DFT results

r²SCAN run on MoNbS8W2 (P3m1, #156) finished: DOS within ~0.4 eV of E_F = 0.194 states/eV per atom
GGA-PBEsol run on NiAs-type AuSn finished: DOS within ~0.4 eV of E_F = 0.343 states/eV per atom
GGA-PBE run on NbSi (Fm-3m, #225) finished: DOS within ~0.4 eV of E_F = 0.674 states/eV per atom
GGA-PBE run on CGe4Sn (P3m1, #156) finished: DOS within ~0.4 eV of E_F = 0.184 states/eV per atom
GGA-PBE run on Co3Ni3Pt2 (P-4m2, #115), copper on the nickel site (next to 4 Co, 4 Ni and 4 Pt), 8.33% Cu doping, +0.8% biaxial strain in the (001) plane finished: DOS within ~0.4 eV of E_F = 1.151 states/eV per atom, spin polarization P close to the Fermi level = -57.37 %, total magnetic moment per cell = 31.41 μB, highest spin magnetic moment among all atomic sites = 1.774 μB
r²SCAN run on FeRhSi (P-62m, #189) finished: DOS within ~0.4 eV of E_F = 0.562 states/eV per atom, spin polarization P close to the Fermi level = -61.97 %, highest spin magnetic moment among all atomic sites = 2.904 μB
r²SCAN run on WMo3N4 (Cm), Sn substituting for W (site 1 of 2), 1 in 4 finished: DOS within ~0.4 eV of E_F = 0.353 states/eV per atom
GGA-PBEsol run on AgCu2Sn (Fm-3m, #225) finished: DOS within ~0.4 eV of E_F = 0.215 states/eV per atom
LDA run on NdPd2Si2 (I4/mmm, #139), ε_biaxial = +1.6%, strain plane (001) finished: DOS within ~0.4 eV of E_F = 2.240 states/eV per atom, spin polarization P close to the Fermi level = 72.62 %, highest spin magnetic moment among all atomic sites = 3.187 μB
GGA-PBE run on TaC (I4/mmm), neutral C vacancy, under -1.6% of biaxial strain in the (001) plane, 32-atom cell finished: DOS within ~0.4 eV of E_F = 0.320 states/eV per atom
GGA-PBEsol run on Ge2Si2TaTi (F222, #22) finished: DOS within ~0.4 eV of E_F = 0.308 states/eV per atom
LDA run on AgAu (R-3m, #166), zinc on the gold site, Zn doping level: 12.5% finished: DOS within ~0.4 eV of E_F = 0.307 states/eV per atom
AM05 run on AsIn3NP (P3m1, #156) finished: DOS within ~0.4 eV of E_F = 0.114 states/eV per atom
SCAN run on AgCd (P4/mmm, #123) finished: DOS within ~0.4 eV of E_F = 0.250 states/eV per atom
r²SCAN run on L10 ZnPd (P4/mmm) finished: DOS within ~0.4 eV of E_F = 0.235 states/eV per atom
GGA-PBE run on Co3Ni4Pt (P4/mmm, #123) finished: DOS within ~0.4 eV of E_F = 1.274 states/eV per atom, spin polarization P close to the Fermi level = -65.41 %, highest spin magnetic moment among all atomic sites = 1.802 μB
GGA-PBE run on ordered Sn0.125Ge0.875 (R3m, #160) finished: DOS within ~0.4 eV of E_F = 0.069 states/eV per atom
GGA-PBE run on PtSe4Sn (P-3m1, #164) finished: DOS within ~0.4 eV of E_F = 0.210 states/eV per atom
GGA-PBEsol run on Ga3Pt5 (Cmmm, #65) finished: DOS within ~0.4 eV of E_F = 0.306 states/eV per atom
GGA-PBEsol run on WAl12 (Im-3) finished: DOS within ~0.4 eV of E_F = 0.331 states/eV per atom
GGA-PBE run on Zr2Co21B6 (Fm-3m), neutral O interstitial, 29-atom cell finished: DOS within ~0.4 eV of E_F = 1.035 states/eV per atom, spin polarization P close to the Fermi level = -43.70 %, total magnetic moment per cell = 22.27 μB, highest spin magnetic moment among all atomic sites = 1.501 μB
GGA-PBEsol run on Ag2Al3Cu (P3m1, #156) finished: DOS within ~0.4 eV of E_F = 0.313 states/eV per atom
r²SCAN run on Al9AuCaCo (P-6m2, #187) finished: DOS within ~0.4 eV of E_F = 0.329 states/eV per atom
GGA-PBEsol run on MnCoNi6 (P4/mmm), neutral N interstitial, 32-atom cell finished: DOS within ~0.4 eV of E_F = 1.166 states/eV per atom, spin polarization P close to the Fermi level = -45.46 %, total magnetic moment per cell = 32.82 μB